First-principles data

Compound; Symmetry; Case; Method; Remark; Result
Nb4Ir3Rh; No. 47; neutral iridium-site vacancy (V_Ir) (next to 2 Ir, 8 Nb and 2 Rh), 32-atom simulation cell; DFT (PBEsol); -; DOS within ~0.4 eV of EF 0.841 states/eV per atom
TaV2Si6; C222; neutral Ta vacancy, 36-atom cell; r2SCAN+SOC; -; DOS within ~0.4 eV of EF 0.365 states/eV per atom
W2MoAl; No. 131; zinc substitutional on aluminum (Zn_Al), 1 out of 8; HISS; -; DOS within ~0.4 eV of EF 0.292 states/eV per atom
Ca5Y3S8; R-3m; neutral Ca vacancy (site 2 of 3), 32-atom cell; DFT-LDA; -; DOS within ~0.4 eV of EF 0.231 states/eV per atom
TiNi2Al5; I4/mmm; neutral He interstitial, 32-atom cell; r2SCAN meta-GGA; -; DOS within ~0.4 eV of EF 0.331 states/eV per atom
Ta4CoSi; No. 124; neutral tantalum-site vacancy (V_Ta), 24-atom simulation cell; r2SCAN meta-GGA; -; DOS within ~0.4 eV of EF 0.724 states/eV per atom
Ti12ZnGa3; P4/mmm; In substituting for Ga (site 2 of 2), 1 in 6; HSE06 hybrid DFT; -; DOS within ~0.4 eV of EF 0.788 states/eV per atom
Y4CBiSb; No. 63; -; HSE06 hybrid DFT; -; "DOS within ~0.4 eV of EF 0.619 states/eV per atom; excess enthalpy over a mechanical mixture of I4/mmm Y4CSb2 and I4/mmm Y4CBi2 2.112 meV/atom"
Nb2V2CN3; P3m1; neutral C vacancy, 32-atom cell; HSE06 hybrid DFT; -; DOS within ~0.4 eV of EF 0.289 states/eV per atom
Sc3TiN4; Cmmm; H substituting for N (next to 5 Sc and 1 Ti), 1 in 16; HSE06 hybrid DFT; -; DOS within ~0.4 eV of EF 0.185 states/eV per atom
BaNb6AgO9; I212121; far pair; r2SCAN+D3(BJ); -; "DOS within ~0.4 eV of EF 0.324 states/eV per atom; energy of the pair relative to the two isolated defects 0.069 eV"
SrFe2In3; No. 63; ruthenium substitutional on iron (Ru_Fe), 1 out of 8; r2SCAN+rVV10; not the ground state; "DOS within ~0.4 eV of EF 0.534 states/eV per atom; spin polarisation of the electronic states near the Fermi level -27.18 %; total magnetic moment per cell 18.51 μ_B; largest single-site spin moment (m_max) 2.881 μ_B"
MgHfBi; No. 139; cadmium substitutional on magnesium (Cd_Mg), with 10% cadmium; HSE06 hybrid DFT; -; DOS within ~0.4 eV of EF 0.363 states/eV per atom
ZrV3C4; No. 166; neutral carbon-site vacancy (v_C) (next to 3 V and 3 Zr), 32-atom simulation cell; DFT (PBEsol); -; DOS within ~0.4 eV of EF 0.489 states/eV per atom
Co5Ni2Ge4; No. 156; neutral cobalt-on-nickel antisite (Co_Ni) (14-fold site), 33-atom simulation cell; r2SCAN meta-GGA; -; "DOS within ~0.4 eV of EF 0.647 states/eV per atom; spin polarisation of the electronic states near the Fermi level -36.16 %; total magnetic moment per cell 19.75 μ_B; largest single-site spin moment (m_max) 1.992 μ_B"
ordered Hf0.5Ti3.5CN; No. 25; oxygen substitutional on nitrogen (O_N) (next to 2 Hf and 4 Ti), 1 out of 6; HSE06 hybrid DFT; -; DOS within ~0.4 eV of EF 0.386 states/eV per atom